Computed values

1. cubic palladium diselenide (space group Pa$\bar{3}$): LDA (remark: doubtful: it includes the strain energy of another functional's geometry) formation energy -0.3 eV per atom